{"compound": "surface reaction CH3OH* → CH3* + OH* on Mo(110) precovered with 2.3 (EtCp)/nm²", "system": "1.75 nm² cell", "method": "optB88-vdW//rev-vdW-DF2", "remark": "the same calculation in rev-vdW-DF2 missed its lab check on clean surfaces' barriers; it binds differently on the clean surface; the clean surface's cell may differ in width", "ΔETS relative to the clean surface (gas-phase reference for both) [eV]": 0.32}
{"compound": "reaction Ru(EtCp)2* → Ru(cyclo[C(CH2CH3)CCHCHCH])(EtCp)* + H* on Ru(10-15) precovered with 5.9 CO per nm²", "system": "1.69 nm² cell", "method": "r2SCAN+rVV10//rev-vdW-DF2", "remark": "the same calculation in rev-vdW-DF2 missed its lab check on clean surfaces' barriers; the barrier may be too low, as DFT didn't follow the whole path", "ΔETS relative to the clean surface (gas-phase reference for both) [eV]": -0.23}